* aqueous cleavage of the B-O bond of [B(OH)F2-OSiH3]⁻ (a cluster model of borosilicate glass) by F⁻, microsolvated by 3 additional H2O, c(etchant) = 1 mol/L, dissociative path: ωB97M-V/C-PCM//B3LYP-D4 (remark: this method missed its lab check; continuum solvation is poor at so high a charge) Gibbs free energy barrier at 25 °C (largest rise from the reactants or any preceding minimum) 132.6 kJ mol⁻¹, log10 k (Eyring, per bond, k in s⁻¹, 25 °C, 1 M etchant) -10.4
* aqueous-phase hydrolysis of the Si-N linkage by H3O⁺ in the Si(OH)3-NHBH2 cluster representing SiBN, extra explicit waters: 3, etchant: 1 M, mechanism: associative: ωB97M-V/SMD//B3LYP-D4 (remark: this method missed its lab check; probably too high, as the hydronium must stay beside the bond; ωB97M-V's Si-N barriers are far below those from measured etch rates) Gibbs free energy barrier at 25 °C (largest rise from the reactants or any preceding minimum) 91.2 kJ mol⁻¹, log10 k (Eyring, per bond, k in s⁻¹, 25 °C, 1 M etchant) -3.2, log_10 of the per-bond second-order Eyring rate constant (M⁻¹ s⁻¹) at 25 °C in the dilute limit -3.2
* splitting of the silicon model compound Si(SiH3)F2-SiH3 at the Si-Si bond by HCl in water, 3 additional explicit water molecules, 1 M preassociated etchant, alternative associative pathway, not the lowest path found: r²SCAN-D4/SMD//B3LYP-D4 (remark: this method missed its lab check; rough, as a constrained structure stands in for a saddle) Gibbs free energy barrier at 25 °C (largest rise from the reactants or any preceding minimum) 123.4 kJ mol⁻¹
* aqueous oxidation of the Si-Si bond of Si(OH)3-SiH3 (a cluster model of silicon) by H2O2 with F⁻, 3 further explicit waters, etchant at 1 mol/L, its parts already together, an alternative to the lowest path found, multistep oxidation: LC-ωPBE-D3(BJ)/SMD//B3LYP-D4 (remark: this method missed its lab check) Gibbs free energy barrier at 25 °C (largest rise from the reactants or any preceding minimum) 104.8 kJ mol⁻¹
* aqueous reaction Si(NH2)3-NHSi(NH2)3 + F⁻ (Si–N cleavage, SiN_x cluster model), extra explicit waters: 3, etchant: 1 M, mechanism: associative: PBE0-D3(BJ)/SMD//B3LYP-D4 (remark: this method missed its lab check; ωB97M-V's Si-N barriers are far below those from measured etch rates) Gibbs free energy barrier at 25 °C (largest rise from the reactants or any preceding minimum) 71.7 kJ mol⁻¹, log10 k (Eyring, per bond, k in s⁻¹, 25 °C, 1 M etchant) 0.2
* the aqueous cleavage of the Si-N bond of Si(OH)2-NH in the ring Si(OH)2NH(SiH2NH)2 (a cluster model of silicon nitride) by water (helped by H3PO4), 3 further explicit waters, etchant at 1 mol/L, an alternative to the lowest path found, associative path: LC-ωPBE-D3(BJ)/SMD//B3LYP-D4 (remark: this method missed its lab check; ωB97M-V's Si-N barriers are far below those from measured etch rates) Gibbs free energy barrier at 25 °C (largest rise from the reactants or any preceding minimum) 47.8 kJ mol⁻¹
* NH3 attack on a Ti(OH)3-OTi(OH)3 cluster representing TiO2 with Ti–O bond rupture in aqueous medium, +3 explicit H₂O, c(etchant) = 1 mol/L, metal first coordinates the entering group, alternative to the most favorable path found: LC-ωPBE-D3(BJ)/SMD//B3LYP-D4 (remark: this method missed its lab check; the metal has fewer neighbors than in many solids, so may react far more easily than its film; the metal may hold too few waters; ωB97M-V's barriers on metals are below measured ones; forms with a further bridge, which can be much lower, were left out) Gibbs free energy barrier at 25 °C (largest rise from the reactants or any preceding minimum) 60.6 kJ mol⁻¹
* the aqueous cleavage of the Ge-Si bond of GeH2(SiH3)-SiH3 (a cluster model of SiGe) by two HF, 3 further explicit waters, etchant at 1 mol/L, its parts already together, direct path with no adduct: ωB97M-V/SMD//B3LYP-D4 (remark: this method missed its lab check; ωB97M-V's barriers for Ge and SiGe are far above those from measured etch rates) Gibbs free energy barrier at 25 °C (largest rise from the reactants or any preceding minimum) 178.8 kJ mol⁻¹, log₁₀(k_TST/s⁻¹) per bond (25 °C, [preassociated etchant] = 1 M) -18.5
* the aqueous cleavage of the Ta-N bond of TaO(OH)2-NHTaO(OH)2 (a cluster model of the oxidised surface of a nitride of Ta) by F⁻, 3 further explicit waters, etchant at 1 mol/L, a path on which the metal first binds the new group: LC-ωPBE-D3(BJ)/SMD//B3LYP-D4 (remark: this method missed its lab check; the metal has fewer neighbors than in many solids, so may react far more easily than its film; the metal may hold too few waters; ωB97M-V's barriers on metals are below measured ones; forms with a further bridge, which can be much lower, were left out) Gibbs free energy barrier at 25 °C (largest rise from the reactants or any preceding minimum) 53.7 kJ mol⁻¹, log10 k (Eyring, per bond, k in s⁻¹, 25 °C, 1 M etchant) 3.4
* aqueous-phase hydrolysis of the In-As linkage by H3O⁺ in the InCl2(H2O)-AsH2 cluster representing InAs, 1 M etchant, +3 explicit H2O, hydrolytic cleavage: LC-ωPBE-D3(BJ)/SMD//B3LYP-D4 (remark: this method missed its lab check; the metal has fewer neighbors than in many solids, so may react far more easily than its film; the metal may hold too few waters; ωB97M-V's barriers on metals are below measured ones) Gibbs free energy barrier at 25 °C (largest rise from the reactants or any preceding minimum) 60.6 kJ mol⁻¹, log10 k (Eyring, per bond, k in s⁻¹, 25 °C, 1 M etchant) 2.2
* wet-chemical oxidation by aqueous HO2⁻ of the Ge-H bond in GeH(GeH3)2-H (cluster model for germanium), 2 extra explicit waters, c(etchant) = 1 mol/L, oxidation in one step: ωB97M-V/C-PCM//B3LYP-D4 (remark: this method missed its lab check; B3LYP-D4 and ωB97M-V disagree, so the saddle may be misplaced; probably too high, as this functional overestimates saddles with a long O-O bond; ωB97M-V's barriers for Ge and SiGe are far above those from measured etch rates) Gibbs free energy barrier at 25 °C (largest rise from the reactants or any preceding minimum) 146.5 kJ mol⁻¹, log10 k (Eyring, per bond, k in s⁻¹, 25 °C, 1 M etchant) -12.9
* the aqueous oxidation of the Ge-Si bond of Ge(SiH3)(OH)2-SiH3 (a cluster model of SiGe) by H2O2 with F⁻, 3 further explicit waters, etchant at 1 mol/L, its parts already together, multistep oxidation: r²SCAN-D4/SMD//B3LYP-D4 (remark: this method missed its lab check; ωB97M-V's barriers for Ge and SiGe are far above those from measured etch rates) Gibbs free energy barrier at 25 °C (largest rise from the reactants or any preceding minimum) 55.9 kJ mol⁻¹, log₁₀(k_TST/s⁻¹) per bond (25 °C, [preassociated etchant] = 1 M) 3.0
* aqueous silicon nitride etch step in which water breaks the Si-N bond of the model cluster Si(OH)3-NH2 with the help of ethylene diamine, extra explicit waters: 3, etchant: 1 M, mechanism: associative: LC-ωPBE-D3(BJ)/SMD//B3LYP-D4 (remark: this method missed its lab check; ωB97M-V's Si-N barriers are far below those from measured etch rates) Gibbs free energy barrier at 25 °C (largest rise from the reactants or any preceding minimum) 41.5 kJ mol⁻¹, log10 k (Eyring, per bond, k in s⁻¹, 25 °C, 1 M etchant) 5.5
* aqueous-phase hydrolysis of the In-As linkage by H3O⁺ in the In(OH)2(H2O)-AsH2 cluster representing InAs, 1 M etchant, +3 explicit H2O, hydrolytic cleavage: PBE0-D3(BJ)/SMD//B3LYP-D4 (remark: this method missed its lab check; the metal has fewer neighbors than in many solids, so may react far more easily than its film; the metal may hold too few waters; ωB97M-V's barriers on metals are below measured ones) Gibbs free energy barrier at 25 °C (largest rise from the reactants or any preceding minimum) 86.7 kJ mol⁻¹, log10 k (Eyring, per bond, k in s⁻¹, 25 °C, 1 M etchant) -2.4
* aqueous-phase hydrolysis of the Ge-S linkage by H3O⁺ in the GeH2(OH)-SGeH3 cluster representing GeS2, 3 additional explicit water molecules, 1 M etchant, direct pathway without adduct formation: ωB97M-V/C-PCM//B3LYP-D4 (remark: this method missed its lab check; probably too high, as the hydronium must stay beside the bond) Gibbs free energy barrier at 25 °C (largest rise from the reactants or any preceding minimum) 103.0 kJ mol⁻¹, log10 k (Eyring, per bond, k in s⁻¹, 25 °C, 1 M etchant) -5.3
* H3O⁺-promoted hydrolysis of the Si–N bond of the Si3N4 model cluster Si(NH2)3-NHSiH3 in water, extra explicit H2O: 3, etchant: 1 M, path: second alternative to the lowest found, mechanism: associative: PBE0-D3(BJ)/SMD//B3LYP-D4 (remark: this method missed its lab check; ωB97M-V's Si-N barriers are far below those from measured etch rates) Gibbs free energy barrier at 25 °C (largest rise from the reactants or any preceding minimum) 65.7 kJ mol⁻¹
* aqueous-phase hydrolysis of the Si-Ge linkage by H3O⁺ in the Si(GeH3)(OH)2-GeH3 cluster representing SiGe, 3 additional explicit water molecules, 1 M etchant, direct pathway without adduct formation: LC-ωPBE-D3(BJ)/SMD//B3LYP-D4 (remark: this method missed its lab check; probably too high, as the hydronium must stay beside the bond; ωB97M-V's barriers for Ge and SiGe are far above those from measured etch rates) Gibbs free energy barrier at 25 °C (largest rise from the reactants or any preceding minimum) 139.6 kJ mol⁻¹, log10 k (Eyring, per bond, k in s⁻¹, 25 °C, 1 M etchant) -11.7
* H3PO4 attack on an InCl2(H2O)-PH2 cluster representing InP with In–P bond rupture in aqueous medium, 3 additional explicit water molecules, 1 M etchant, pathway in which the metal first binds the incoming group: ωB97M-V/SMD//B3LYP-D4 (remark: this method missed its lab check; the metal has fewer neighbors than in many solids, so may react far more easily than its film; the metal may hold too few waters; ωB97M-V's barriers on metals are below measured ones) Gibbs free energy barrier at 25 °C (largest rise from the reactants or any preceding minimum) 59.9 kJ mol⁻¹, log10 k (Eyring, per bond, k in s⁻¹, 25 °C, 1 M etchant) 2.3
* Sn–O bond-breaking reaction of Sn(OH)3-OSn(OH)3 (SnO2 cluster model) in water with NH2OH as the O-nucleophile, 3 additional explicit water molecules, 1 M etchant, pathway in which the metal first binds the incoming group: ωB97M-V/SMD//B3LYP-D4 (remark: this method missed its lab check; the metal has fewer neighbors than in many solids, so may react far more easily than its film; the metal may hold too few waters; ωB97M-V's barriers on metals are below measured ones; forms with a further bridge, which can be much lower, were left out) Gibbs free energy barrier at 25 °C (largest rise from the reactants or any preceding minimum) 53.0 kJ mol⁻¹, log10 k (Eyring, per bond, k in s⁻¹, 25 °C, 1 M etchant) 3.5
* aqueous-phase Si–H bond scission by HF in the native silicon oxide model cluster Si(OSiH3)(SiH3)2-H, extra explicit waters: 3, etchant: 1 M, mechanism: associative: ωB97M-V/C-PCM//B3LYP-D4 (remark: this method missed its lab check) Gibbs free energy barrier at 25 °C (largest rise from the reactants or any preceding minimum) 81.7 kJ mol⁻¹, log10 k (Eyring, per bond, k in s⁻¹, 25 °C, 1 M etchant) -1.5
* oxidative attack of Br2 on the Si–Si bond of Si(SiH3)F2–SiH3 (a cluster representing silicon) in water, 3 extra explicit waters, c(etchant) = 1 mol/L, oxidation in one step: PBE0-D3(BJ)/SMD//B3LYP-D4 (remark: this method missed its lab check) Gibbs free energy barrier at 25 °C (largest rise from the reactants or any preceding minimum) 72.7 kJ mol⁻¹, log10 k (Eyring, per bond, k in s⁻¹, 25 °C, 1 M etchant) 0.1
* acid hydrolysis of the Si–F bond in SiH2(SiH3)–F (a cluster model of halogen-etched silicon) by H3O⁺ in aqueous solution, extra explicit waters: 3, etchant: 1 M, mechanism: associative: LC-ωPBE-D3(BJ)/SMD//B3LYP-D4 (remark: this method missed its lab check; probably too high, as the hydronium must stay beside the bond) Gibbs free energy barrier at 25 °C (largest rise from the reactants or any preceding minimum) 69.0 kJ mol⁻¹, log10 k (Eyring, per bond, k in s⁻¹, 25 °C, 1 M etchant) 0.7
* the aqueous cleavage of the B-O bond of B(OH)2-OSi(OH)3 (a cluster model of borosilicate glass) by acid hydrolysis with H3O⁺, 3 further explicit waters, etchant at 1 mol/L, associative path: LC-ωPBE-D3(BJ)/SMD//B3LYP-D4 (remark: this method missed its lab check; probably too high, as the hydronium must stay beside the bond) Gibbs free energy barrier at 25 °C (largest rise from the reactants or any preceding minimum) 78.1 kJ mol⁻¹, log10 k (Eyring, per bond, k in s⁻¹, 25 °C, 1 M etchant) -0.9
* the aqueous cleavage of the Si-C bond of Si(CH2SiH3)(OH)2-CH2SiH3 (a cluster model of SiC or SiCO) by water (helped by H2PO4⁻), 3 further explicit waters, etchant at 1 mol/L, an alternative to the lowest path found, direct path with no adduct: ωB97M-V/C-PCM//B3LYP-D4 (remark: this method missed its lab check) Gibbs free energy barrier at 25 °C (largest rise from the reactants or any preceding minimum) 169.1 kJ mol⁻¹